Calculated properties

crystal; space group; case; theory; calculated electronic band gap [eV]
Ca₄Sr₂TeSe₂S₃; C2; -; HSE; 2.94
YLa₄Si₂O₁₂; Cm; -; HSE; 0.00
PtNb₄; R-3m; -; r²SCAN; 0.00
BeZn4SeTe4; Imm2; +1.5% biaxial strain in the (001) plane, other dimensions held; DD-r²SCANH+SOC; 2.36